Within PBEsol, RbKNaSb (F4̄3m) is found to have a heat of formation of -0.40 eV atom⁻¹.
Within r2SCAN, Sr₂AgAl (C2) is found to have an average DOS within approximately ±0.4 eV of the Fermi level of 0.744 states/eV per atom.